First-principles data

1. Cu self-diffusion along the Σ19 (331)[1-10] symmetric tilt grain boundary in fcc Cu: RPBE (remark: the same calculation in r2SCAN missed its lab check) copper vacancy formation energy 0.73 eV, energy required to form a Cu self-interstitial 0.70 eV
2. Cu self-diffusion along the coincidence interface of Cu(111) with Al-terminated wurtzite AlN(0001), matched at 13:9 surface cells, rotated by 13.9°, AlN strained by -2.2% and -2.2%: RPBE (remark: the same calculation in r2SCAN missed its lab check; an idealized interface) copper vacancy formation energy 0.95 eV, energy required to form a Cu self-interstitial 1.89 eV
3. Cu self-diffusion along the coincidence interface of Cu(111) with two sheets of graphene, matched at 12:13 surface cells, rotated by 16.1°, graphene strained by -1.5% and -1.5%: rev-vdW-DF2 (remark: the same calculation in r2SCAN missed its lab check; an idealized interface) copper vacancy formation energy 0.82 eV, energy required to form a Cu self-interstitial 0.89 eV
4. Cu self-diffusion along the coincidence interface of Cu(001) with TiN(001), matched at 13:9 surface cells, rotated by 33.7°, TiN strained by 1.5% and 1.5%: PBEsol (remark: the same calculation in r2SCAN missed its lab check; an idealized interface) copper vacancy formation energy 0.24 eV, energy required to form a Cu self-interstitial 0.47 eV